## amorphous SiO2 with 4.1 OH per nm², F atom (in C2F3O2; bonded to C; one of 3 alike) of the adsorbed product of the step OH* + CF3COOH → O2CCF3* + H2O, coverage 0.69 per nm²
HSE06 ΔSCF on r2SCAN+rVV10 geometries results
remark: not checked against measurements; one small patch, and a learned potential made the glass; the surface is metastable, as it has a lower form; the product may have lower forms
F 1s core-electron binding energy shift (ΔCEBE) relative to F bound to C in an isolated CF3COOH molecule: -0.55 eV

## amorphous Al2O3 with a surface OH density of 7.2 nm⁻², F atom (bonded to Al of the surface) of reacted F2 (split into 2 × F (on Al)), at a coverage of 0.90/nm²
r2SCAN ΔSCF on r2SCAN+rVV10 geometries results
remark: not checked against measurements; one small patch, and a learned potential made the glass; the surface is metastable, as it has a lower form; other products may be lower
ΔBE(F 1s) vs. F bonded to F in F2(g): -6.36 eV
F 1s core-level shift in the initial-state approximation (referenced to F bonded to F in gas-phase F2): -4.87 eV
final-state effect on the fluorine 1s core-level shift from fluorine bonded to another F atom in an isolated F2 molecule: -1.49 eV